Calculated properties

formula  space group  method  result  experimental value
Na4Mg4GaAl3H24  P-31c  r2SCAN  theoretical density 1.54 g cm⁻³; energy relative to competing phases 30 meV per atom; cohesive energy 2.43 eV/atom  -
ErCl2  R3m  r2SCAN+D4  theoretical density 5.28 g cm⁻³; energy relative to competing phases 48 meV per atom  -
ZrTe2  P63mc  r2SCAN+rVV10  theoretical density 6.06 g cm⁻³; energy relative to competing phases 9 meV per atom; cohesive energy 4.71 eV/atom; DOS(EF) 0.22 per eV per atom  ZrTe2 (P-3m1): density 6.38 g/cm³, cohesive energy 4.58 eV per atom (heats of formation)
Sc2CoIn  Fm-3m  r2SCAN  theoretical density 5.63 g cm⁻³; energy relative to competing phases 85 meV per atom; cohesive energy 4.18 eV/atom; DOS(EF) 0.36 per eV per atom  -
Au3Al8  Cmmm  r2SCAN  theoretical density 6.83 g cm⁻³; energy relative to competing phases 74 meV per atom; cohesive energy 3.87 eV/atom; DOS(EF) 0.29 per eV per atom  -
Na2Sr4(O2)5  P-1  r2SCAN  theoretical density 4.10 g cm⁻³; energy relative to competing phases 17 meV per atom; cohesive energy 4.21 eV/atom  -
ZrRe24Ga4  I-43m  r2SCAN  theoretical density 18.24 g cm⁻³; energy relative to competing phases 46 meV per atom; cohesive energy 6.87 eV/atom; DOS(EF) 0.57 per eV per atom  -
Ca2CuO2Br2  P4/mnc  r2SCAN+U+rVV10  theoretical density 4.01 g cm⁻³; energy relative to competing phases 16 meV per atom  -
Nb3VWReB4  Pm  r2SCAN  theoretical density 10.55 g cm⁻³; energy relative to competing phases 41 meV per atom; cohesive energy 7.10 eV/atom; DOS(EF) 0.37 per eV per atom  -
Sc11Hg4B20  P-6m2  r2SCAN  theoretical density 6.06 g cm⁻³; energy relative to competing phases 17 meV per atom; cohesive energy 5.65 eV/atom; DOS(EF) 0.34 per eV per atom  -
CuMgPS4  I-4  r2SCAN  theoretical density 2.76 g cm⁻³; energy relative to competing phases 24 meV per atom; cohesive energy 3.68 eV/atom  -
Ti7In2B12  P-6m2  r2SCAN  theoretical density 5.36 g cm⁻³; energy relative to competing phases 27 meV per atom; cohesive energy 6.30 eV/atom; DOS(EF) 0.26 per eV per atom  -
KScIr5Ge2  P4/mmm  r2SCAN  theoretical density 11.77 g cm⁻³; energy relative to competing phases 103 meV per atom; cohesive energy 5.79 eV/atom; DOS(EF) 0.38 per eV per atom  -
ordered Mg0.75Zn0.25S  P-43m  r2SCAN  theoretical density 2.53 g cm⁻³; energy relative to competing phases 35 meV per atom; cohesive energy 3.77 eV/atom  -
Ca2ZrO2  P4/nmm  r2SCAN  theoretical density 4.23 g cm⁻³; energy relative to competing phases 117 meV per atom; cohesive energy 5.57 eV/atom; DOS(EF) 0.35 per eV per atom  -
Sr15SnW8O40  P1  r2SCAN  theoretical density 6.58 g cm⁻³; energy relative to competing phases 30 meV per atom; cohesive energy 6.13 eV/atom  -
Be2SiS2Br4  Ibam  r2SCAN  theoretical density 2.83 g cm⁻³; energy relative to competing phases 28 meV per atom; cohesive energy 3.64 eV/atom  -
HgZnSeS  R3m  r2SCAN+rVV10  theoretical density 6.55 g cm⁻³; energy relative to competing phases 84 meV per atom; cohesive energy 2.58 eV/atom  -
Zr6Ru4In3  I4/mmm  PBEsol  theoretical density 8.75 g cm⁻³; energy relative to competing phases 73 meV per atom; DOS(EF) 0.38 per eV per atom  -
La5Os2Si2Sb2O3Br  P4mm  r2SCAN+rVV10  theoretical density 7.62 g cm⁻³; energy relative to competing phases 33 meV per atom; cohesive energy 6.32 eV/atom; DOS(EF) 0.26 per eV per atom  -
K5In2SbTe4S4  P-42m  r2SCAN+rVV10  theoretical density 3.90 g cm⁻³; cohesive energy 3.12 eV/atom  -
chalcopyrite CuGaS2  I-42d  r2SCAN  theoretical density 4.41 g cm⁻³; energy relative to competing phases -69 meV per atom; cohesive energy 3.86 eV/atom  density 4.29 g/cm³ (chalcopyrite)
Ba3Zr2Se2S5  P42/mnm  r2SCAN  theoretical density 4.56 g cm⁻³; energy relative to competing phases 7 meV per atom; cohesive energy 5.27 eV/atom  -
BiPd2RhTe2  Pnma  PBEsol  theoretical density 10.33 g cm⁻³; energy relative to competing phases 55 meV per atom; DOS(EF) 0.60 per eV per atom  -